Calculated properties

an isolated pair of neutral F and Ir atoms, lowest electronic state found, classical scattering by the repulsive part of the potential, by centre-of-mass energy by scalar-relativistic MP2 (remark: not checked against measurements) → momentum-transfer cross section (at 100 eV) 2.99 Å², momentum-transfer cross section (at 300 eV) 1.87 Å², momentum-transfer cross section (at 1000 eV) 0.999 Å², momentum-transfer cross section (at 3000 eV) 0.496 Å²
originally bare AlN(10-10) in which 1.1 N per nm² were replaced by 3 Br apiece, reaction N(surface) + 3/2 Br2(g) → 3 Br(surface) + 1/2 N2(g), surface area of 0.93 nm² per cell by rev-vdW-DF2//r2SCAN+rVV10 (remark: not checked against measurements) → mean reaction energy (from zero up to this coverage) -5.22 eV
Co2 cluster on H-terminated Si(111) (one H per top Si atom), lowest-energy isomer located, incl. any surface reaction by r2SCAN+rVV10 (remark: this method missed its lab check; it reacts with the surface, and a lower structure may well be missing; the reference is hcp Co, though this method puts fcc lower) → energy per atom relative to the bulk metal 1.75 eV
N-for-O substitution in amorphous Ga-Zn oxide with 1 Ga to every 2 Zn, O site with original O–Zn bond lengths of 1.90, 1.92, 1.95 and 2.04 Å, E_F at the CBM, referenced to ½N2 and ½O2 by HISS (remark: a learned potential made the glass; not checked against measurements, and a related check on crystals missed; a single hole may be bound too weakly; one site in one model) → formation energy (charge 0) 4.94 eV
surface of dried amorphous SiO2, with exposed Si atoms under strain and 1.4 free OH per square nanometre, N atom (bonded to 2 C and Si, and to Si of the surface) of intact adsorbed SiMe2(NMe2)2, at a coverage of 0.69/nm² by HSE06 ΔSCF on r2SCAN+rVV10 geometries (remark: its lab check passed, but had no case like this; one small patch, and a learned potential made the glass; the surface is metastable, as it has a lower form) → core-level N 1s binding energy (from the vacuum level of the adsorbate-free surface, calibrated to one measured line) 406.15 eV
scandium trialuminide (Pm-3m), Mo substituting for Sc by GGA-PBEsol (remark: not checked against measurements) → formation energy relative to that of Mo's most stable site (extreme Al-rich limit, where a native defect costs no energy) 0.00 eV, formation energy relative to that of Mo's most stable site (extreme Sc-rich limit, where a native defect costs no energy) 1.62 eV, formation energy relative to that of Mo's most stable site (chemical potentials midway between their two extremes) 0.00 eV
diamond (carbon), substitutional Ni impurity, defect density 1e20 cm-3, -1 charge state, 3 unpaired spins, electron-phonon scattering not included by HSE06 (partly with r2SCAN force constants) + T-matrix and Boltzmann transport (remark: the same calculation in r2SCAN missed its lab check on dopants that give free carriers; leaves out scattering by the defect's spin or reorientation; from a small supercell, whose images affect the defect strongly) → mean phonon-defect scattering rate (4 THz) 1.2 ns⁻¹, mean phonon-defect scattering rate (6 THz) 18 ns⁻¹, mean phonon-defect scattering rate (8 THz) 690 ns⁻¹, mean phonon-defect scattering rate (12 THz) 66 ns⁻¹, mean phonon-defect scattering rate (16 THz) 99 ns⁻¹, mean phonon-defect scattering rate (24 THz) 100 ns⁻¹
clean tungsten (110) surface, reaction [C2H5O]* + Hf(NMe2)4 → NMe2* + [C2H5O]Hf(NMe2)3 (Hf(NMe2)4 = tetrakis(dimethylamido)hafnium) at a full inhibitor layer of ethanol (bound by EtOH → C2H5O* + ½ H2; 6.7 per nm²), 1.48 nm² supercell, gas pressure 10 Pa by transition-state theory on r2SCAN+rVV10 (remark: not checked against measurements; an inhibitor lifts off the surface, over an unknown barrier; an unconfirmed saddle; with estimated vibrations) → log10 of the prefactor of the reaction from the adsorbed state in s⁻¹ (250 °C) 8.5, log10 of the rate constant of the reaction from the adsorbed state in s⁻¹ (250 °C) -13.6
H* + SiCl* → Si* + HCl* on Cu(111) by harmonic transition-state theory on r2SCAN+rVV10//rev-vdW-DF2 (remark: the same calculation in rev-vdW-DF2 missed its lab check on barriers; only an estimate, as no saddle converged) → log10 of the forward rate constant in s⁻¹ (200 °C, per site at unit coverages) -4.7, log10 of the forward rate constant in s⁻¹ (300 °C, per site at unit coverages) -1.6, log10 of the forward rate constant in s⁻¹ (400 °C, per site at unit coverages) 0.7, log10 of the backward rate constant in s⁻¹ (300 °C, per site at unit coverages) 11.0
gas-phase ion-pair formation e⁻ + InMe2(NiPr2) → InMe(NiPr2)⁺ + CH3⁻ + e⁻ by B2GP-PLYP-D3(BJ)//ωB97X-D3(BJ) (remark: not checked against measurements) → thermochemical threshold energy at 0 K 8.18 eV
the reaction OH* → H* + O* on Si-terminated tetragonal WSi2(112) by rev-vdW-DF2 (remark: the surface itself rearranges) → O-H distance in the transition state (breaking bond) 1.28 Å, magnitude of the transition state's imaginary frequency (rigid slab) 1468 cm-1, net Bader charge on the adsorbate in the transition state -1.26 e, zero-point correction to the forward barrier -0.16 eV
rhodium (Fm-3m), free-standing (110) slab, 0.67 nm thick,, slab of 5 atomic layers, ordered F adlayer (9.8 atoms/nm²) on the top surface, 300 K, transport along [1-10] by PBEsol on rescaled r2SCAN geometries (remark: not checked against measurements; functionals differ widely on its moments) → ballistic conductance per width (Fermi level shifted by -0.2 eV) 11.5 G₀/nm, ballistic conductance per width (Fermi level shifted by -0.1 eV) 12.6 G₀/nm, ballistic conductance per width (Fermi level shifted by +0.1 eV) 13.9 G₀/nm, ballistic conductance per width (Fermi level shifted by +0.2 eV) 12.6 G₀/nm
H at a subsurface interstitial site of Mo(110), least tightly bound of 8 adsorbed H per cell (14.3 per nm²), incorporated at its most favorable site up to 2.15 Å into the slab, with the others kept on the surface by rev-vdW-DF2 → height of H above the clean surface's top atoms -0.42 Å, distance from H to the nearest Mo 1.84 Å, distance from H to the nearest H 2.07 Å, distance from H to the nearest other H of the layer 2.07 Å, Bader charge of H -0.47 e
pristine TiN(100), tricarbonyl(2,3-dimethylbutadiene)ruthenium adsorbed on a full inhibitor layer of bis(dimethylamino)dimethylsilane (bound by SiMe2(NMe2)2 → SiC4H12N* + C2H6N*; 1.1 per nm²), less one molecule per cell,, A = 1.78 nm² per cell by rev-vdW-DF2//r2SCAN+rVV10 (remark: not checked against measurements) → molecular adsorption energy (negative if bound) -1.19 eV
HF-promoted Si–N hydrolysis of the silicon nitride model cluster Si(OH)3-N(SiH3)2 in water, associative pathway, 3 additional explicit waters, etchant concentration 1 mol/L by ωB97M-V/SMD//B3LYP-D4 (remark: this method missed its lab check; in ωB97M-V/SMD it lies below a neighboring minimum, so is no barrier from that side) → Gibbs energy of the second transition state relative to the separated reactants (Si-N breaks and H transfer, 25 °C) 48.6 kJ/mol
InGaZnO4 (amorphous, low density, 5.24 g/cm³), O atom (of a hydroxyl; neighbours Zn at 1.99 Å (which has 4 O), In at 2.19 Å (4 O); H at 0.968 Å; 0.97 Å from the defect) at interstitial H (charge -1; as a hydroxyl; nearest metals In at 2.6 Å, Zn at 2.6 Å, Ga at 3.0 Å, Ga at 3.0 Å and Ga at 3.1 Å) by HSE06 ΔSCF on r2SCAN geometries (remark: a learned potential made the glass; metals trap two of the electrons, and in HSE06 such forms are almost never as stable as charge +1; without the cell's charged background, about 0.2 eV higher per unit of positive charge) → core-level O 1s binding-energy shift (relative to its element's mean in the defect-free film) 0.66 eV
splitting of chemisorbed SiH3I into adsorbed SiH2I and a hydrogen adatom on Si-terminated Mo3Si(110) by RPBE//rev-vdW-DF2 (remark: not checked against measurements) → reaction energy (each species adsorbed separately) 0.42 eV
bare TiN(100) versus amorphous SiO2 with 4.1 OH per nm², initial uptake of tricarbonyl(trimethylenemethane)ruthenium after the inhibitor N,N-dimethylaniline (100 Pa; a layer with a one-molecule gap in each cell wherever it stays), precursor at 10 Pa by transition-state theory on rev-vdW-DF2//r2SCAN+rVV10 (no better than guessing on published processes) (remark: this method missed its lab check on sticking probabilities; first steps on ideal surfaces, not a film's selectivity; one patch of a glass that a learned potential made; the limits are for a further step that takes 1 s or no time; the reference surface relaxed to a lower form; the slab has a lower form; this approach missed its lab check on selectivity) → lower limit of log10 of the uptake rate on TiN(100) over that on SiO2 (150 °C) 2.6, lower limit of log10 of the uptake rate on TiN(100) over that on SiO2 (250 °C) -0.4, lower limit of log10 of the uptake rate on TiN(100) over that on SiO2 (350 °C) -2.2, upper limit of log10 of the uptake rate on TiN(100) over that on SiO2 (150 °C) 7.3, upper limit of log10 of the uptake rate on TiN(100) over that on SiO2 (250 °C) 7.9, upper limit of log10 of the uptake rate on TiN(100) over that on SiO2 (350 °C) 8.5
third transition state in the aqueous cleavage of the Si-O bond of Si(OH)F2-OSi(OH)3 (a cluster model of SiO2) by water (helped by H3PO4), 3 further explicit waters, etchant at 1 mol/L, associative path; at this point: H transfer by B3LYP-D4/C-PCM → Si-O distance (bond to the leaving group) 1.833 Å, magnitude of the imaginary frequency 576 cm-1
unsupported (111) nanosheet comprising 5 cationic layers of m-HfO2 (P21/c), exchange of one O for 2 F on both faces, 4 per face per 49 Å² cell by r2SCAN+rVV10 (remark: not checked against measurements) → mean bond length of O bound to 3 cations (at the surface) 2.05 Å, mean Bader charge of O bound to 3 cations (at the surface) -1.27 e, mean bond length of O bound to 4 cations (at the surface) 2.21 Å, mean Bader charge of O bound to 4 cations (at the surface) -1.35 e
interstitial H in amorphous In-Ga-Zn-O with an In:Ga:Zn atomic ratio of 1:1:4 by r2SCAN meta-GGA (remark: a learned potential made the glass; not checked against measurements; the RPA puts such levels lower in energy) → standard deviation over sites of the transition level (+1/-1, counting only the hydride at -1) 0.15 eV
amorphous In-Zn oxide (In:Zn = 1:3), O atom (bonded to 1 In and 3 Zn; 2.58 Å from the defect) at interstitial H (charge -1; as H on metal; nearest metals Zn at 1.8 Å, Zn at 1.9 Å, In at 2.1 Å, Zn at 2.9 Å and Zn at 3.0 Å) by HSE06 on r2SCAN geometries (remark: such values missed their lab check; a learned potential made the glass; usually not the lowest form at this charge) → quadrupole coupling C_Q of ¹⁷O 3.24 MHz
the reaction BBB* → B2* + B* on Si-terminated MnP-type RhSi(011) (axes b < a < c) by RPBE//rev-vdW-DF2 → activation barrier from the adsorbed reactant 0.98 eV
ordered Hf0.5Zr0.5O2 (Pc), H interstitial complexed with Al substituting for Zr, polar orthorhombic phase, Hf and Zr in alternate (001) planes, charge 0, C1 symmetry, local vibrational mode: the 2nd highest of 2 found about its light atoms, a bend or wag of H across its bond to O by HSE06 at r2SCAN's lattice (remark: further local modes may be missing) → harmonic wavenumber 1116 cm-1
gas-phase dissociative electron attachment e⁻ + SiCpF2 → SiCpF + F⁻ by PBE0-D3(BJ)//ωB97X-D3(BJ) (remark: not checked against measurements) → thermochemical threshold energy at 0 K 1.03 eV
pentane-2,4-dionate on the Ru(10-15) surface, 1.35 nm² cell, acac: acetylacetonate by r2SCAN+rVV10//rev-vdW-DF2 (remark: not checked against measurements) → mean formation energy per adsorbate (0.7 per nm², against CH4(g), H2O(g) and H2(g)) 3.26 eV, mean formation energy per adsorbate (1.5 per nm², against CH4(g), H2O(g) and H2(g)) 3.38 eV, mean formation energy per adsorbate (2.2 per nm², against CH4(g), H2O(g) and H2(g)) 3.44 eV, mean formation energy per adsorbate (3.0 per nm², against CH4(g), H2O(g) and H2(g)) 3.84 eV, mean formation energy per adsorbate (4.4 per nm², against CH4(g), H2O(g) and H2(g)) 4.59 eV
Ti in place of one Al atom in the top plane of the Al-terminated Al3Ti(110) surface by rev-vdW-DF2 → height of Ti above the clean surface's top atoms 0.09 Å, displacement of Ti from the lattice site 0.09 Å, distance from Ti to the nearest Al 2.68 Å, distance from Ti to the nearest Ti 2.85 Å, Bader charge of Ti 0.55 e, largest displacement of a host atom 0.06 Å
an isolated pair of neutral Co and La atoms, lowest electronic state found, classical scattering by the repulsive part of the potential, by centre-of-mass energy by scalar-relativistic r2SCAN (remark: not checked against measurements) → momentum-transfer cross section (at 100 eV) 3.95 Å², momentum-transfer cross section (at 300 eV) 2.64 Å², momentum-transfer cross section (at 1000 eV) 1.53 Å², momentum-transfer cross section (at 3000 eV) 0.816 Å²
gas-phase dissociative electron attachment e⁻ + FeCp(CO)2 → FeCp(CO)⁻ + CO by r2SCAN-D4//ωB97X-D3(BJ) (remark: not checked against measurements) → thermochemical threshold energy at 0 K 1.11 eV
ZrO2 (monoclinic, P21/c), on a (011) polar-phase template at +2% epitaxial strain, each phase in its own minimum-energy orientation by HSE06 on r2SCAN+rVV10 geometries (remark: not checked against measurements) → calculated band gap 5.51 eV
amorphous In-Ga oxide (In:Ga = 2:1), O atom (bonded to 3 In and 1 Ga; 2.48 Å from the defect) at interstitial H (charge -1; as a hydroxyl; nearest metals In at 2.5 Å, Ga at 2.5 Å, In at 2.6 Å, In at 2.6 Å and In at 2.9 Å) by r2SCAN meta-GGA (remark: such values missed their lab check; a learned potential made the glass; it may ionize in a larger cell; metals trap two of the electrons, and in HSE06 such forms are almost never as stable as charge +1; includes a lasting rearrangement of the glass) → quadrupole coupling C_Q of ¹⁷O 2.46 MHz, field-gradient asymmetry η 0.53
isolated neutral Mg–In atom pair, lowest-energy electronic solution found, classical scattering integral over the repulsive part of the pair potential, energy as E_CM by scalar-relativistic Hartree-Fock (remark: not checked against measurements) → momentum-transfer cross section (at 100 eV) 3.73 Å², momentum-transfer cross section (at 300 eV) 2.26 Å², momentum-transfer cross section (at 1000 eV) 1.11 Å², momentum-transfer cross section (at 3000 eV) 0.525 Å²